Computed values

With harmonic transition-state theory on r²SCAN+rVV10//rev-vdW-DF2, we obtain for Hf(NH$_3$)Cl* → Hf(NH$_3$)* + Cl* on Hf/N-terminated HfN(100) (remark: the same calculation in rev-vdW-DF2 missed its lab check on barriers) a log10 of the forward rate constant in s⁻¹ (200 °C) of 5.2, a log10 of the forward rate constant in s⁻¹ (300 °C) of 6.4 and a log10 of the forward rate constant in s⁻¹ (400 °C) of 7.2.
With r²SCAN+rVV10, we obtain for the ligand transfer F* + Si(CH3)3(NMe2) → NMe2* + SiF(CH3)3, which hands NMe2 to a top In atom (originally bonded to 6 F) on InF$_3$ surface with (01$\bar{1}$2) orientation (1.17 nm² cell) a zero-point correction to the activation barrier (from the adsorbed state) of -0.02 eV, a zero-point correction to the transition-state energy (relative to the separated reactants) of -0.02 eV, a zero-point correction to the adsorption energy before reaction of 0 eV and a zero-point correction to the reaction energy (from the separated reactants to the separated products) of 0.00 eV.
Calculations on F⁻-induced Si-O bond rupture with NH$_4$⁺ present in the Si(OSiH$_3$)(OH)F-OSiH$_3$ cluster model of SiO$_2$ in aqueous media (3 further explicit waters, etchant at 1 mol/L, its parts already together, associative path) with LC-ωPBE-D3(BJ)/SMD//B3LYP-D4 (remark: this method missed its lab check) yield a Gibbs energy barrier at 25 °C (largest rise from the reactants or any minimum reached first) of 74.2 kJ/mol and a log10 of the Eyring rate per bond in s⁻¹ (25 °C, 1 mol/L of preassociated etchant) of -0.2.
Calculations on an H on metal at an O vacancy holding two H (charge +2) in amorphous indium gallium zinc oxide with an atomic ratio of In:Ga:Zn = 1:4:1 with HSE06 on r²SCAN geometries (remark: such values missed their lab check, which had only other elements; a learned potential made the glass; some sites aren't minima in HSE06; some sites include a lasting rearrangement of the glass) yield a size of the quadrupole coupling C_Q of ²H (mean over 9 sites) of 0.073 MHz, a size of the quadrupole coupling C_Q of ²H (lowest of 9 sites) of 0.043 MHz, a size of the quadrupole coupling C_Q of ²H (highest of 9 sites) of 0.104 MHz, a scatter (1σ) of the size of the quadrupole coupling C_Q of ²H (over 9 sites) of 0.018 MHz, a size of the quadrupole coupling C_Q of ²H (mean over the 3 sites where it's bonded to 1 Ga) of 0.076 MHz and a size of the quadrupole coupling C_Q of ²H (mean over the 3 sites where it's bonded to 2 Ga) of 0.091 MHz.